Simulation summary

Compound  Space group  System  Functional  Remark  ¹⁷O quadrupole coupling constant [MHz]  Voronoi atomic spin population ρ [electrons]
α-quartz SiO2  P3221  F-F pair (F_i–F_O), charge -1, spin 1/2, about C1 symmetry, nucleus: O with 2 Si at 1.60 to 1.63 Å, 1.63 Å from the atom with the most spin  r²SCAN on HSE06 geometries  this charge is never the stable one  -5.13  0.027